DFT results

Crystal & Symmetry & System & Method & Remark & Change in unrelaxed cleavage energy per N atom with respect to the pristine crystal [eV] & Rigid-block cohesive strength estimated at the separation of maximum traction in r2SCAN [GPa] & Relative change in peak traction compared with the pure crystal, estimated at the r2SCAN peak opening [%] \\
\hline
Ir & Fm-3m & cleavage through a sheet of interstitial N in the (111) plane, 3.91 N per nm² or 1 per 4 primitive cells of the plane, neutral cell, cut between atomic planes 2.22 Å apart & r²SCAN+rVV10 on r²SCAN geometries & not checked against measurements & -2.01 & 40.0 & -11.2 \\